Calculated properties

Compound & Symmetry & Case & Theory & Remark & Result \\
\hline
NbSTe & F$\bar{4}$3m & - & DFT (PBE) & doubtful: the average over energy may be far from the value at the Fermi level itself, and can even change the other way & density of states within about 0.4 eV of the Fermi level 0.695 states/eV per atom \\
ordered Ga$_{0.5}$Al$_{0.5}$N & P3m1 & +1% [11$\bar{2}$0] uniaxial strain & DFT-LDA & - & energy relative to the unstrained cell 0.926 meV/atom; uniaxial stress, positive in tension 3.008 GPa \\
SnSi$_{5}$ & P3m1 & - & DFT-LDA & - & bulk modulus 83 GPa \\
Nb$_{2}$MoReS$_{8}$ & Pmm2 & -1.6% [100] uniaxial strain & DFT-LDA & - & density of states within about 0.4 eV of the Fermi level 0.250 states/eV per atom \\
ordered CuI$_{0.25}$Cl$_{0.75}$ & P$\bar{4}$3m & under biaxial strain of -3% in the (111) plane, other dimensions fixed & PBE0 & doubtful: the pseudopotential, basis or grid may have caused an error & calculated band gap 2.4 eV \\
Ni$_{2}$AuAg & Pmm2 & - & EAM (force field) & without LO-TO splitting & top optical phonon 223 cm-1 \\
TiCrCN & R3m & - & r2SCAN meta-GGA & not the ground state & density 5.545 g/cm³; mean distance to the nearest neighbour 2.083 Å; lattice constant a 3.014 Å; lattice constant c 14.38 Å; mean distance from the Cr site to its 6 nearest neighbours 2.104 Å \\
VSnSe4 & - & sheet, -1% uniaxial strain along a shortest lattice vector & DFT (PBEsol) & - & density of states within about 0.2 eV of the Fermi level 0.395 states/eV per atom; energy relative to the unstrained cell 0.538 meV/atom; uniaxial stress, positive in tension -0.333 N/m \\
SrSc$_{2}$NbO$_{6}$ & R32 & at 3 gigapascals & DFT (PBE) & - & volume 13 Å³/atom \\
Pt$_{4}$AlTlP$_{3}$I$_{3}$ & P3m1 & ε = -4.5% along [0001], all other strain components zero & DFT (PBEsol) & - & mean distance to the nearest neighbour 2.501 Å; shortest distance from Tl to its first shell of neighbours 2.840 Å; longest distance from Tl to its first shell of neighbours 2.914 Å \\
ordered Sr$_{0.5}$Ca$_{0.5}$TiO$_{3}$ & P4/mmm & - & r2SCAN meta-GGA & - & volume 12 Å³/atom \\
ZnAu2SiS4 & - & sheet & r2SCAN meta-GGA & - & ionization energy 5.5 eV \\
Sn$_{5}$ZnSe$_{6}$ & R3 & - & PET-MAD-S 1.6 (machine-learned potential) & - & energy of formation -0.3 eV/atom \\
ordered CdSe$_{0.5}$Te$_{0.5}$ & P$\bar{4}$m2 & - & DFT (PBEsol) & without LO-TO splitting & top optical phonon 169 cm-1 \\
FeZn$_{3}$C$_{4}$ & Immm & at 12 gigapascals & DFT (PBE) & - & density of states within about 0.2 eV of the Fermi level 0.287 states/eV per atom \\
Sn2Si3CGe4 & Imm2 & - & vdW-DF & - & calculated band gap 0.0 eV \\